DFT results

When the formation of HCOO* and H* from HCOOH* on the Ru(101̄5) slab with Cp preadsorbed at a surface density of 1.8 nm⁻² (1.69 nm² cell) is calculated with r2SCAN+rVV10//rev-vdW-DF2 (remark: the same calculation in rev-vdW-DF2 missed its lab check on clean surfaces' barriers), the E_TS − E_IS, with the adsorbed reactant as initial state is 0.39 eV and the reverse E_a relative to isolated adsorbed products is 2.04 eV.

When the reaction RhF6* → RhF5* + F* on Rh(111) precovered with 6.0 CH3 per nm² (1.01 nm² cell) is calculated with RPBE//rev-vdW-DF2 (remark: the search may have missed a lower arrangement of the layer), the E_TS − E_IS, with the adsorbed reactant as initial state is 0.93 eV and the change in transition-state energy from the clean surface, with both energies relative to the gas is -0.01 eV.

We ran optB88-vdW//rev-vdW-DF2 on the reaction CH3CH2OH* → CH3CHOH* + H* on Ir(111) precovered with 3.1 acac per nm² (1.61 nm² cell, acac: acetylacetonate) (remark: the same calculation in rev-vdW-DF2 missed its lab check on clean surfaces' barriers; the layer has a lower arrangement that the search missed; the search may have missed a lower arrangement of the layer) and found that its E_TS − E_IS, with the adsorbed reactant as initial state is 1.00 eV and its E_TS relative to the gas-phase reactant is 0.52 eV.

We ran RPBE//rev-vdW-DF2 on the reaction SiH(CH3)3* → SiH(CH3)2* + CH3* on Mo(110) precovered with 7.1 CH3 per nm² (1.12 nm² cell) (remark: the layer rearranges into a higher form than its reference, and a lower one may exist; only an estimate, as no saddle converged; the reactant is unbound in this method, so this means little) and found that its E_TS − E_IS, with the adsorbed reactant as initial state is 3.49 eV.